Computed values

compound, space group, system, method, remark, result
NiAlP, -, "(110)-oriented slab, ca. 12 Å thick, in the ordered crystal's own setting, outermost Al sites occupied by Tl", r²SCAN, -, electron work function 4.1 eV
triclinic Lu5ScIrO12, P1, -, HSE, -, average bond length from Lu to its 6 closest atoms 2.244 Å
orthorhombic ZrNiBi, Cmcm, "two-dimensional (2D) nanosheet, 1-layer slab", r²SCAN+rVV10, -, electron work function 4.2 eV
Ti2Sn3S6Se4, C2/m, "sheet, 1 layer", TM, -, electron work function 6.0 eV
tetragonal Lu2MoO6, I-42m, -, mBEEF, doubtful, mh* (harmonic average over directions) 2.013 m0
monoclinic Ba2Mg6In(100), C2/m, 5.3 Å slab, optB88-vdW, -, D(E) averaged from about 0.2 eV below to about 0.2 eV above EF 0.828 states/eV per atom
rhombohedral CaZnPH, R-3m, -, GGA-PBEsol, -, Debye temperature ΘD from the average sound velocity 490.4 K
tetragonal Zr2TiCu(110), P4/mmm, 10.8 Å slab, HSE, doubtful, D(E) averaged from about 0.2 eV below to about 0.2 eV above EF 0.885 states/eV per atom
monoclinic V2TaNb2C5, C2/m, -, HSE, -, D(E) averaged from about 0.4 eV below to about 0.4 eV above EF 0.289 states/eV per atom
tetragonal Hg7STe6, I-4m2, "Sb(Hg) (site 4 of 4), on 1 of 14 sublattice sites", AM05, doubtful: it includes the strain energy of another functional's geometry, ΔE_sub 1.4 eV
trigonal TiMo3S2Se6, P3m1, "neutral V(S) (site 1 of 2), 48-site supercell", r²SCAN, -, D(E) averaged from about 0.4 eV below to about 0.4 eV above EF 0.173 states/eV per atom
Fe3Co3Ga2, Pmmm, -, HSE, -, formation energy -0.3 eV atom⁻¹
tetragonal Fe4CoAl, P4/mmm, -, r²SCAN, -, a-axis length 2.945 Å; c-axis length 8.231 Å; D_calc 7.195 g/cm3; mean nearest-neighbor separation 2.486 Å; smallest interatomic separation 2.478 Å
trigonal NaTl2CrCl6(10-10), P-3m1, 11.9 Å slab, HSE, -, E_vac − E_CBM 3.5 eV
monoclinic RuFeIr3, C2/m, -, GGA-PBEsol, -, smallest interatomic separation 2.539 Å
orthorhombic SrYAgSTe2, Cmcm, -, r²SCAN+D3(BJ), doubtful: it includes the strain energy of another functional's geometry, formation energy -1.6 eV atom⁻¹
orthorhombic HfSnGe2O8, Imm2, -, GGA-PBEsol, without LO-TO splitting, highest optical phonon frequency at Γ 820 cm⁻¹
tetragonal ScTiCu4Ga2, P4/mmm, -, GGA-PBEsol, -, volume per atom 14 Å³/atom
monoclinic ordered HgGeP0.5As1.5, C2, "S(As) (site 2 of 2), doped with 8.33% sulfur", r²SCAN, -, a-axis length 12.62 Å; lattice parameter b 5.942 Å; c-axis length 5.933 Å; average distance from the dopant site to its 4 nearest neighbors 2.660 Å; volume change per atom 0.667 %
tetragonal Y2Ni2Sn(100), P4/mbm, 7.3 Å slab, r²SCAN, -, D(E) averaged from about 0.2 eV below to about 0.2 eV above EF 0.670 states/eV per atom
rhombohedral Y2Pt6P(0001), R-3m, 5.7 Å slab, r²SCAN, -, surface formation energy 1.1 J/m2
orthorhombic BeMgGe2N4, Ama2, -, SevenNet-0 (machine-learned potential), -, "polycrystalline shear modulus in the Voigt-Reuss-Hill approximation 89.95 GPa; VRH-averaged elastic modulus E 228.0 GPa; highest Γ-point phonon frequency of the simulation cell 755.3 cm⁻¹; Hill-averaged Poisson ratio 0.267; speed of sound (longitudinal, polycrystalline) 7.895 km/s; speed of sound (shear waves, polycrystal) 4.449 km/s"
Cd3Hg5Se8, Pm, "Bi substituting for Cd (site 1 of 3), 1 in 6", MS1, doubtful: it includes the strain energy of another functional's geometry, ΔE_sub 1.7 eV
tetragonal Sc2Ti2Sn2N, I4/mmm, -, GGA-PBEsol, -, theoretical band gap 0.0 eV